Nb7C3N4 in P-6m2 was studied in DFT-HSE06, where its density of states within about 0.4 eV of the Fermi level equals 0.351 states/eV per atom. Within DFT (LDA), CsSbF₄ in C2, No. 5 (remark: doubtful: it relaxed to a cell whose proportions differ from the given one's by over 8%) is found to have a calculated smallest direct gap of 4.177 eV. the Al₄AsSb₃(11-20) surface in P3m1, No. 156 (10.6 Å thick film) was studied in DFT (LDA), where its electron affinity equals 3.93 eV. the CaHe₂ZrF₆(1 1 0) surface in Fm-3m, No. 225 (12.1 Å thick film) was studied in DFT-HSE06, where its calculated smallest direct gap equals 7.981 eV. the Hf₂Mo₂C₃(0 0 1) surface in C2/m, No. 12 (10.4 Å thick film) was studied in DFT-r2SCAN, where its work function equals 3.97 eV. the hexagonal YH₃O₃(0001) surface in P6₃/m, No. 176 (5.2 Å thick film) was studied in DFT-HSE06, where its surface energy equals 0.68 J/m². Within DFT-r2SCAN, the (11-20) surface of KLaSSe in R3m (4.3 Å film) is found to have a surface energy of 0.56 J/m². A Se atom occupying an As lattice site in a sheet of AsP₃ (1/12 substitution) was studied in DFT-PBEsol (remark: doubtful), where its electron affinity equals 4.60 eV. Fe₂Co₃Al in P2/m, No. 10 was studied in DFT-r2SCAN, where its density of states within about 0.4 eV of the Fermi level equals 0.247 states/eV per atom, its spin polarisation near the Fermi level equals 36.12 % and its largest spin moment on one atom equals 2.977 μB. Within PET-OMat-S (machine-learned potential), a neutral Co-on-Ru antisite (next to 3 Co and 9 Ru) in Ru₃Co in P-6m2, No. 187 (36-atom supercell, Co-rich conditions) is found to have a formation energy of 0.33 eV. A Cd atom occupying an Ag lattice site in CrAg₃Se₄ in P-43m, No. 215 (doped with 8.33% cadmium) was studied in PBEsol+DMFT, where its largest lasting moment of a d shell in the paramagnet equals 2.193 μB and its largest instantaneous moment of a d shell equals 2.719 μB. A W atom occupying a Pd lattice site in kotulskite (PdTe) (1/16 substitution) was studied in AM05 (remark: doubtful: it includes the strain energy of another functional's geometry), where its substitution energy equals 2.33 eV. Within PET-OMat-S (machine-learned potential), K2MgCoH6 in P-3m1 is found to have a formation energy of -0.24 eV per atom. Within DFT-r2SCAN, TiAl in Pmma, No. 51 is found to have a lattice constant a of 5.833 Å, a lattice constant b of 3.895 Å, a lattice constant c of 5.720 Å, a density of 3.826 g/cm³, a mean distance to the nearest neighbour of 2.806 Å and a shortest distance between two atoms of 2.797 Å. Experimentally, TiAl (L1_0, P4/mmm) has a density of 3.89 g/cm³. Within HISS+SOC, the (100) surface of KHBr2 in I4/mcm (10.9 Å film) is found to have an electron affinity of 1.71 eV. the CaPdPtGe₂(1 0 0) surface in I-4m2, No. 119 (6.4 Å thick film) was studied in DFT-PBEsol, where its density of states within about 0.2 eV of the Fermi level equals 0.433 states/eV per atom. Within DFT-HSE06, the PdAg₃(1 0 0) surface in Pmmn, No. 59 (4.7 Å thick film) is found to have a density of states within about 0.2 eV of the Fermi level of 0.289 states/eV per atom. Within PET-MAD-S 1.6 (machine-learned potential), a Ti atom occupying a Ta lattice site (site 3 of 3) in Ta₅NbN₃ in R3, No. 146 (1/20 substitution) is found to have a substitution energy of -0.98 eV. The (100) surface of Ga5P2Sb3 in Imm2 (4.1 Å film) was studied in DFT-HSE06, where its ionization potential equals 5.52 eV. Within DFT-r2SCAN, Mo substituting for Ti in Ti3Al in P63/mmc (1 in 18) is found to have a substitution energy of 0.17 eV. A Si atom occupying an As lattice site (site 1 of 2) in Al₂PAs in C222, No. 21 (1/12 substitution) was studied in DFT-HSE06 (remark: doubtful: it includes the strain energy of another functional's geometry), where its substitution energy equals 2.98 eV. A neutral Al-on-Ru antisite (site 2 of 3) in Ta₂Ru₅Al₃ in P-1, No. 2 (supercell size: 30 atoms) was studied in DFT-HSE06, where its density of states within about 0.4 eV of the Fermi level equals 0.256 states/eV per atom. Within DFT-PBEsol, a neutral Zn-on-Mg antisite in MgAu₂ZnAl in P3m1, No. 156 (30-atom cell, μ_i = μ_i(pure element)) is found to have a formation energy of 0.67 eV. the LaAuCuGa₂(1 1 0) surface in P4/nmm, No. 129 (6.5 Å thick film) was studied in SOGGA (remark: doubtful: it includes the strain energy of another functional's geometry), where its surface energy equals 1.35 J/m². A neutral Ca interstitial in Ca₆Ag₁₆N in Im-3m, No. 229 (46-atom cell, μ_i = μ_i(pure element)) was studied in DFT-HSE06 (remark: doubtful: it includes the strain energy of another functional's geometry), where its formation energy equals 2.90 eV. TiVO₄ in I4₁md, No. 109 was studied in PBEsol+SOC, where its net magnetic moment equals 0.17 μB per atom. the EuCdSn(10-10) surface in P6₃mc, No. 186 (8.5 Å thick film) was studied in DFT-PBEsol, where its net magnetic moment equals 2.38 μB per atom. A Pd atom occupying a Ni lattice site in CaYNi₄Si₄ in Cmmm, No. 65 (1/12 substitution) was studied in DFT-r2SCAN, where its lattice constant a equals 5.618 Å, its lattice constant b equals 5.632 Å, its lattice constant c equals 9.580 Å, its mean distance from the doped site to its 4 nearest neighbours equals 2.398 Å and its change in volume per atom equals 1.241 %. the Fe₅CoNi₄(1 0 1) surface in P4/m, No. 83 (8.9 Å thick film) was studied in r2SCAN+rVV10 (remark: doubtful: it includes the strain energy of another functional's geometry), where its surface energy equals 3.01 J/m². Within optB88-vdW, Ni₂Ge in P-62m, No. 189 is found to have a density of states within about 0.4 eV of the Fermi level of 0.469 states/eV per atom. La₃IrPt in C2/m, No. 12 was studied in DFT-PBEsol, where its formation energy equals -0.72 eV per atom. the cubic K₂GeF₆(1 1 0) surface (11.6 Å thick film) was studied in HISS, where its calculated band gap equals 9.72 eV.